Calculated properties

gaseous WH3⁺, quintet, rearranged, cation of: tungsten trihydride; ωB97X-D3(BJ) (remark: a ground state's spin is unsure); closest W-H distance 1.677 Å